Within HSE06 (partly with r2SCAN force constants) + T-matrix and Boltzmann transport, Mn_Sn in rutile SnO2 [No. 136] (neutral, 3 unpaired electrons, 1e20 defects/cm³, averaged over directions) (remark: the same calculation in r2SCAN missed its lab check; leaves out scattering by the defect's spin or reorientation) is found to have a reduction of the lattice thermal conductivity at 300 K of 13 % and an added thermal resistivity at 300 K of 3.2 m K/kW.

An O atom (bonded to 1 In and 2 Ga at 1.80 to 2.07 Å) in amorphous indium gallium oxide with an atomic In:Ga ratio of 1:5 (defect-free, quenched sample 8) was studied in r2SCAN with semicore states (remark: such values missed their lab check; a learned potential made the glass), where its quadrupole coupling C_Q of ¹⁷O equals 4.97 MHz.

Within r²SCAN, the As_Ge–Sb_Ge center in diamond-cubic Ge (at the measured lattice, charge 0, atom: Sb with 3 Ge at 2.62 to 2.63 Å, part of the defect) is found to have a Bader charge of Sb (ground state) of 0.05 e.

Within r²SCAN, a Zn atom (bonded to 4 O; 2.61 Å from the defect) at an O vacancy holding one H (charge +1; as H on metal; the missing O was bonded to 2 In and 1 Zn; nearest metals In at 2.1 Å, Zn at 2.5 Å, Zn at 2.6 Å, In at 2.7 Å and Zn at 3.2 Å) in a-In–Ga–Zn–O with cation ratio In:Ga:Zn = 2:1:2 (remark: not checked against measurements; a learned potential made the glass; without the cell's charged background, about 0.2 eV higher per unit of positive charge; with the core hole its sign may differ) is found to have an initial-state Zn 1s binding-energy shift (relative to its element's mean in the defect-free film) of 0.27 eV and an initial-state Zn 1s binding-energy shift (relative to the same atom without the defect) of 0.01 eV.

The Pt_Si–F_i center in Si-I (net spin 0 μB at charge +1 and 1 μB at charge 0, in a metastable form at charge +1) was studied in HSE (remark: such barriers missed their lab check, and real ones can be far lower), where its Marcus capture barrier (electron capture at charge +1) equals 0.40 eV and its Marcus capture barrier (hole capture at charge 0) equals 0.46 eV.

Within RPBE on r2SCAN+rVV10 geometries, a short-circuited Rh(111)/Hf0.5Zr0.5O2(111)/Rh(111) capacitor with the film in the ferroelectric Pca2_1 phase (6 cation planes thick, ordered alloy, fcc Rh strained to fit the film, abrupt single-domain model, polarization counted from cubic fluorite, with 1/2 O added and 1/2 H added for each outermost cation at its top interface, at the bottom electrode) (remark: the same calculation in r2SCAN+rVV10 missed its lab check; includes any change in the interface's bonding) is found to have a change in the electron barrier on polarization switching (pointing away from the electrode minus toward it) of -0.06 eV.

The band of the antisymmetric C-H stretch of CH3 bonded to N (2 modes per cell) at the reacting site after the step SiMe3(NMe2) → SiMe3* + NMe2* on adsorbate-free InAs(110) (1.6 nm² cell) was studied in rev-vdW-DF2 (remark: the product may have lower forms), where its harmonic wavenumber (intensity-weighted mean) equals 2958 cm-1.

The Sc_Ga–N_i center in wurtzite GaN (charge +2, spin 1/2, about Cs symmetry, nucleus: Ga with 4 N at 1.91 to 2.01 Å, 4.54 Å from the atom with the most spin, mean of 2 alike) was studied in HSE (remark: the sign means little, as η is near 1), where its quadrupole coupling eQVzz/h of ⁶⁹Ga equals 19.8 MHz and its field-gradient asymmetry η equals 0.99.

Within r2SCAN+rVV10 + harmonic transition-state theory on rescaled rev-vdW-DF2 geometries and vibrations, fluorine diffusion toward the stepped Ir(211) surface from below (the most weakly bound atom of an adsorbed layer of 9.6 F atoms/nm² (7 per cell), with the others left on the surface, from its most stable site 2.15 to 4.3 Å deep to that up to 2.15 Å deep) (remark: not checked against measurements; the saddle leads to a state with a displaced host atom) is found to have a log10 of the rate constant in s⁻¹ (200 °C) of 10.1, a log10 of the rate constant in s⁻¹ (300 °C) of 10.6 and a log10 of the rate constant in s⁻¹ (400 °C) of 11.0.

Within LDA, (Mg, Ti)-codoped w-GaN with Mg on 8.33% and Ti on 8.33% of cation sites ((0001) film at 0% biaxial strain, one quasi-random Ga40Mg4Ti4N48 cell, lowest unconstrained path found for polarization reversal in 48 formula units) (remark: not checked against measurements) is found to have a switching barrier of 103.3 meV per formula unit.

The band of the scissor of SiH2 bonded to N and O (one mode per cell) at the reacting site after the step O-SiMe3* + SiH2(NEt2)2 → O-SiH2(NEt2)* + SiMe3(NEt2) (earlier: SiMe3(NMe2) binds at O-H and loses NMe2 as HNMe2) on OH-terminated α-cristobalite SiO2(101) with 4.9 single Si-OH groups per nm² (1.6 nm² cell) was studied in r2SCAN+rVV10 (remark: such values missed their lab check in r2SCAN+rVV10; the product may have lower forms), where its harmonic wavenumber equals 971 cm-1.

Si on Ga's site with added H near the interface of pseudomorphic Al0.25Ga0.75N on GaN(0001) (4.2 Å into the Al0.25Ga0.75N from interface 1, the Ga face, (0001), of GaN against Al0.25Ga0.75N) was studied in HISS (remark: one site in one model; the passivant doesn't stay bonded at the defect; its depth differs with its charge; not checked against measurements), where its passivation reaction energy (negative if exothermic) exchanging atoms with H2 molecules (Fermi level at mid-gap of GaN) equals 1.01 eV.

The recoil ejection of P from the surface of bare InP(110) slab (kick along the outward normal to the P atom, which has 3 P-In bonds to the surface and lies 0.01 Å below the highest atom, 1.47 nm² cell at 0 K, one trajectory after a recoil of 6.791 eV) was studied in r2SCAN molecular dynamics, where its magnetic moment within the P's atomic spheres (at 8.34 fs) equals 0.00 μB, its magnetic moment within the P's atomic spheres (at 17.64 fs) equals 0.00 μB, its magnetic moment within the P's atomic spheres (at 26.81 fs) equals 0.25 μB, its magnetic moment within the P's atomic spheres (at 40.29 fs) equals 0.88 μB, its magnetic moment within the P's atomic spheres (at 56.26 fs) equals 1.05 μB and its magnetic moment within the P's atomic spheres (at 77.59 fs) equals 1.12 μB.

a Si dangling bond (backed by three O) with added S near the interface of SiO2 on Si0.75Ge0.25(110) strained to Si (4.3 Å into the amorphous SiO2 from interface 2) was studied in HSE (remark: one site in one model; the site was built around H, so may be tight; a lower structure may be missing; not checked against measurements), where its passivation reaction energy (negative if exothermic) exchanging atoms with orthorhombic S8 (Fermi level at mid-gap of Si0.75Ge0.25) equals -0.57 eV and its passivation reaction energy (negative if exothermic) from H2S, releasing H2 (Fermi level at mid-gap of Si0.75Ge0.25) equals -0.15 eV.

Within r2SCAN ΔSCF on r2SCAN+rVV10 geometries, a surface W atom (bonded to 2 O and 10 W, and to C of the adsorbate; 1.1 Å below the adsorbate-free surface's top heavy atom) beside the adsorbed product of the step ZnEt2 → ZnEt* + Et* on W(110) surface with a 1/2 ML (2×1) oxygen overlayer in threefold sites (coverage 0.88 per nm²) (remark: its lab check passed, but had no case like this; the product may have lower forms) is found to have a core-level W 4f7/2 binding energy (from the Fermi level, calibrated to one measured line) of 31.88 eV, a core-level W 4f7/2 binding-energy shift (relative to the substrate's own line) of 0.49 eV, an initial-state part of the W 4f7/2 shift (relative to the substrate's own line) of 0.58 eV and a final-state (screening) part of the W 4f7/2 shift (relative to the substrate's own line) of -0.09 eV.

Within BEEF-vdW + harmonic transition-state theory on rescaled rev-vdW-DF2 geometries and vibrations, inward migration of atomic nitrogen at the (10-11) surface of ruthenium (the most weakly bound atom of an adsorbed layer of 10.6 N atoms/nm² (7 per cell), with the others left on the surface, from its most stable site on the surface to that up to 2.15 Å deep) (remark: not checked against measurements; metastable, as a structure with two adatoms bonded lies lower; the highest saddle may be that of a move along the surface) is found to have a log10 of the rate constant in s⁻¹ (200 °C) of -2.3, a log10 of the rate constant in s⁻¹ (300 °C) of 0.3 and a log10 of the rate constant in s⁻¹ (400 °C) of 2.2.